Simulation summary

We ran r2SCAN-L on TiCu6Al in Pmm2 and found that its heat of formation is -0.10 eV/atom. We ran PET-MAD-S 1.6+D3(BJ) (machine-learned potential) on C6H2F4 in P21/c and found that its heat of formation is -0.69 eV/atom. When V4MnRu in P4/mmm is calculated with SCAN (remark: doubtful: it includes the strain energy of another functional's geometry), the heat of formation is -0.30 eV/atom. When Mn4PdPtNi4 in P4/m is calculated with LDA, the heat of formation is 0.04 eV/atom. When K2TlBr3 in Immm is calculated with PET-OMat-S (machine-learned potential), the heat of formation is -1.58 eV/atom. We ran SCAN on KAl2TaO6 in R-3 (remark: doubtful: it includes the strain energy of another functional's geometry) and found that its heat of formation is -2.90 eV/atom. We ran GGA-PBEsol on Cr3W6Mo2 in C2/m and found that its heat of formation is 0.09 eV/atom. When LaCuS3 in R-3c is calculated with AM05, the heat of formation is -1.08 eV/atom. When FePdNi2N in P4/mmm is calculated with RPA@PBEsol (remark: doubtful: it includes the strain energy of another functional's geometry), the heat of formation is -0.07 eV/atom. We ran optB88-vdW on ScPd6Te in P4/mmm and found that its heat of formation is -0.49 eV/atom. We ran PBE+U on Ca2MnGe2O7 in P-42_1m and found that its heat of formation is -2.58 eV/atom. We ran r²SCAN on Mg4RuAg3 in P4/mmm and found that its heat of formation is -0.11 eV/atom.